First-principles data

Compound & Space group & Theory & Enthalpy of formation [eV/atom] \\
\hline
CoAgCu$_3$ & I4mm & PBEsol & 0.15 \\
Na$_2$CoInF$_7$ & Ima2 & PBE+U & -2.79 \\